(0001) face of low quartz (α-SiO2), terminated by geminal silanols at 9.7 per nm², C atom (in a molecule with no bond to the surface; bonded to 2 O and C) of intact adsorbed acetic acid, coverage 0.70 per nm² by PBEsol ΔSCF on r2SCAN+rVV10 geometries (remark: its lab check passed, but had no case like this; less sure, as electrons probably drifted into a level that the hole pulls down) => C 1s core ionization energy (relative to the vacuum level of the surface with no adsorbate, calibrated using one experimental peak) 295.44 eV